DFT results

Q: What does r2SCAN+rVV10 give for the reaction RuCpEt(CO)2 → Ru(C5H5)Et(CO)* + CO (RuCpEt(CO)2 = dicarbonyl(cyclopentadienyl)(ethyl)ruthenium) on AlN(0001) with 75% of the surface Al atoms bearing NH2 and 25% bearing NH3 (lateral cell area: 1.00 nm²) (remark: the polar slab has an unscreened field)?
A: The Ru–N bond length of the newly formed bond in the product is 2.44 Å.